{"formula": "CuPt-ordered InAs0.5P0.5", "case": "vacant arsenic site", "xc": "r²SCAN+rVV10 with HSE06 band edges", "ZPL for capture of a valence-band hole (initial charge state 0) [eV]": 0.58, "structural relaxation energy after a defect of charge 0 captures a hole [eV]": 0.32, "avg. phonon energy (h⁺ capture at q = 0) [meV]": 12, "lower bound on the Huang–Rhys factor S for hole capture in charge state 0": 26.4, "classical activation barrier to radiationless hole capture at a centre of charge 0 [eV]": 0.05}